Task: estimate the PBEsol result for Co3Fe (Pm-3m).
Answer: volume 10.6 Å³/atom